interstitial H atom diffusing along the (113) twin boundary of C54-structure TiSi₂, axis convention a < b < c (shortest to longest) | RPBE (remark: not checked against measurements) | segregation energy from the same defect in bulk TiSi2 (negative if bound) -0.57 eV